Calculated properties

When B on Si's site next to N on O's site in Si2N2O (Cmc21) (charge -1, spin 1/2, about C1 symmetry, nucleus: B with 4 N at 1.51 to 1.60 Å, part of the defect, 1.51 Å from the atom with the most spin) is calculated with r2SCAN on HSE06 geometries, the quadrupole coupling eQVzz/h of ¹¹B is -0.62 MHz and the net spin on the atom (in its Voronoi cell) is -0.014 electrons.
When the (B<sub>C</sub>–H<sub>i</sub>) defect complex in β-carborundum (3C polytype, charge +1, spin 1/2, about C2v symmetry, nucleus: B with 1 H at 1.18 Å and 4 Si at 2.01 to 2.03 Å, part of the defect and with the most spin) is calculated with r2SCAN on HSE06 geometries (remark: probably depends on the cell's size), the quadrupole coupling eQVzz/h of ¹¹B is -0.78 MHz and the net spin on the atom (in its Voronoi cell) is 0.185 electrons.
When Si on B's site next to a vacancy of N in h-BN (P63/mmc) (at the measured lattice, charge +1, spin 1/2, about C2 symmetry, nucleus: B with 3 N at 1.42 to 1.45 Å, 2.48 Å from the atom with the most spin, mean of 2 alike) is calculated with HSE06 hybrid DFT, the quadrupole coupling eQVzz/h of ¹¹B is 3.81 MHz, the field-gradient asymmetry η is 0.16, the net spin on the atom (in its Voronoi cell) is 0.005 electrons, the net s spin on the atom (in its PAW sphere) is 0.002 electrons and the net p spin on the atom (in its PAW sphere) is 0.003 electrons.